{"compound": "Sr6Te3S2Se", "space_group": "C2", "method": "DFT-HSE06", "average distance from S to its 6 nearest neighbors [Å]": 3.125, "average distance from Te to its 6 nearest neighbors [Å]": 3.283}
{"compound": "SrPt4Ge2", "space_group": "P42/mnm", "system": "neutral Ge vacancy, 28-atom cell", "method": "DFT-PBEsol", "DOS within ~0.4 eV of EF [states/eV per atom]": 0.401}
{"compound": "Pb2SSe", "space_group": "Pmmm", "system": "As substituting for S (site 1 of 2), 1 in 6", "method": "r2SCAN+SOC", "calculated gap between the highest occupied and lowest unoccupied levels [eV]": 0.000}
{"compound": "rhombohedral Ir2Pd3", "space_group": "R-3m", "system": "(10-11) surface, 4.7 Å film", "method": "DFT-r2SCAN", "avg. NN distance rNN [Å]": 2.554, "extent of the slab's atomic coordinates along the surface normal [Å]": 4.430, "shortest interatomic contact [Å]": 2.486}
{"compound": "RbInBr2", "space_group": "C2/c", "method": "MACE-MPA-0 (machine-learned potential)", "remark": "doubtful: it relaxed to a cell whose proportions differ from the given one's by over 8%", "bulk modulus K [GPa]": 10}
{"compound": "K2HgCl4", "space_group": "C2/m", "system": "(001) surface, 6.9 Å film", "method": "SCAN+rVV10", "electron affinity (EA) [eV]": 2.79}
{"compound": "Na2ScAgF6", "space_group": "R3", "system": "H substituting for F (4-fold site), 1 in 24", "method": "DFT-HSE06", "substitutional energy [eV]": 4.27}
{"compound": "orthorhombic GeSi5", "space_group": "Pmm2", "method": "DFT-HSE06", "calculated largest eigenvalue gap in the neighborhood of the Fermi level [eV]": 1.040, "calculated gap between the highest occupied and lowest unoccupied levels [eV]": 1.040}
{"compound": "CaFeNiSi2", "space_group": "I-4m2", "system": "Zn substituting for Fe, 1 in 5", "method": "HSE12s", "DOS within ~0.4 eV of EF [states/eV per atom]": 0.281}
{"compound": "Sb6Se2Te7", "space_group": "P1", "system": "Sn substituting for Sb (site 6 of 6), 1 in 12", "method": "MS0", "calculated gap between the highest occupied and lowest unoccupied levels [eV]": 0.000}
{"compound": "Nb2Ni", "space_group": "I4/mcm", "method": "MACE-MPA-0 (machine-learned potential)", "C44 [GPa]": 56.98, "Poisson's ratio νH in the Hill approximation": 0.386, "longitudinal sound speed in the polycrystalline material [km s⁻¹]": 5.535, "transverse sound velocity vt of the polycrystalline aggregate [km s⁻¹]": 2.384, "Debye characteristic temperature from elastic data [K]": 318.3}
{"compound": "Li3Ce2C4O12F", "space_group": "P63/mmc", "method": "DFT-PBEsol", "spin polarization near the Fermi level [%]": 92.24, "maximum spin magnetic moment on a single atom [μB]": 0.914}
{"compound": "monoclinic YGaI4", "space_group": "C2/m", "method": "rVV10", "remark": "without LO-TO splitting", "highest optical phonon frequency at Γ [cm^-1]": 170}
{"compound": "cubic SnAu", "space_group": "Pm-3m", "system": "(110) surface, 14.8 Å film", "method": "DFT (LDA)", "remark": "doubtful: it includes the strain energy of another functional's geometry", "surface formation energy [J/m^2]": 0.61}
{"compound": "AlInB4N2Sb4", "space_group": "Cm", "method": "DFT-r2SCAN", "ρ_calc [g cm⁻³]": 5.796, "avg. NN distance rNN [Å]": 1.987, "unit cell dimension a [Å]": 18.94, "cell parameter along the b axis [Å]": 3.583, "c [Å]": 6.261, "cell angle beta (conventional cell) [degrees]": 109.2}
{"compound": "trigonal TaW3S2Se6", "space_group": "P3m1", "system": "bismuth-for-sulfur substitution (site 2 of 2), 1 in 6", "method": "DFT (LDA)", "remark": "doubtful: it includes the strain energy of another functional's geometry", "substitutional energy [eV]": 3.13}
{"compound": "monoclinic Ca6Au5Cu", "space_group": "C2/m", "system": "neutral copper-on-calcium antisite defect (next to 6 Au and 2 Cu), 36-atom cell, from the pure elements", "method": "DFT-r2SCAN", "energy of formation [eV]": 1.32}
{"compound": "tetragonal Ag4CuAuV2Te8", "space_group": "I-4m2", "method": "DFT-PBEsol", "mean atomic volume [Å³/atom]": 29.3}
{"compound": "hexagonal HfPdGe", "space_group": "P6_3mc", "system": "neutral hafnium vacancy, 36-atom cell", "method": "rev-vdW-DF2", "DOS within ~0.4 eV of EF [states/eV per atom]": 0.393}
{"compound": "tetragonal Ba2TaS2Se2", "space_group": "I4/mmm", "method": "DFT-PBEsol", "C33 [GPa]": 109.0, "C44 [GPa]": 18.45, "Poisson's ratio νH in the Hill approximation": 0.290, "longitudinal sound speed in the polycrystalline material [km s⁻¹]": 4.218, "transverse sound velocity vt of the polycrystalline aggregate [km s⁻¹]": 2.293, "Debye characteristic temperature from elastic data [K]": 256.3}
{"compound": "monoclinic Fe4Pt3Ni", "space_group": "C2/m", "method": "DFT-r2SCAN", "DOS within ~0.4 eV of EF [states/eV per atom]": 0.600, "spin polarization near the Fermi level [%]": -56.57, "maximum spin magnetic moment on a single atom [μB]": 3.258}
{"compound": "orthorhombic La2Pt2SiGe3", "space_group": "Amm2", "method": "DFT-r2SCAN", "ρ_calc [g cm⁻³]": 9.104, "avg. NN distance rNN [Å]": 2.666, "unit cell dimension a [Å]": 4.386, "cell parameter along the b axis [Å]": 4.431, "c [Å]": 17.16, "average distance from Ge to its 3 nearest neighbors [Å]": 2.521}
{"compound": "orthorhombic ZnSiO3", "space_group": "Pnc2", "system": "antimony-for-zinc substitution, 1 in 8", "method": "DFT-PBEsol", "unit cell dimension a [Å]": 5.072, "cell parameter along the b axis [Å]": 7.264, "c [Å]": 4.939, "average bond length at the dopant site (6 nearest neighbors) [Å]": 2.301, "relative change in volume per atom [%]": 4.800}
{"compound": "AgNiO2", "system": "(100)-oriented slab, about 10 Å thick (on the ordered crystal's own axes), with S for the outermost O", "method": "DFT-HSE06", "net magnetization [μB per atom]": 0.25}